Simulation summary

formula & space group & case & method & volume [A^3/atom] \\
\hline
CrCu$_3$ & Pmmn & +2% biaxial strain parallel to (001) & DFT (PBEsol) & 12.4 \\
Sc$_3$InAlN$_5$ & R3m & -1.5% biaxial strain parallel to (10$\bar{1}$0) & DFT (PBEsol) & 10.7 \\
Sr$_4$Au$_3$Sb & I4/mmm & +2% biaxial strain parallel to (001) & HSE12s+SOC & 30.4 \\
C$_2$H$_4$Sb$_4$ & Cc & - & HSE06+D3(BJ) & 18.4 \\